Calculated properties

the diamond(110)–La interface was studied in r2SCAN, where its energy per unit interface area equals 2.90 J m⁻².
Within r2SCAN, the Ga2AsSb(110)–ZrAl3 interface is found to have an energy per unit interface area of 0.82 J m⁻².
Within r2SCAN, the AlN(10-10)–WGe2 interface is found to have an energy per unit interface area of 2.34 J m⁻².
Within r2SCAN, the Si(100)–TiSi2 interface, with Al segregation is found to have an energy per unit interface area of 1.45 J m⁻².
the c-BN(110)–ScRh interface was studied in r2SCAN, where its energy per unit interface area equals 3.04 J m⁻².
Within r2SCAN, the Ga2AsSb(001)–CuAl2 interface is found to have an energy per unit interface area of 0.71 J m⁻².
the CdSe(000-1)–V interface was studied in r2SCAN, where its energy per unit interface area equals 0.08 J m⁻².
Within r2SCAN, the diamond(100)–Hf2Si interface is found to have an energy per unit interface area of 3.40 J m⁻².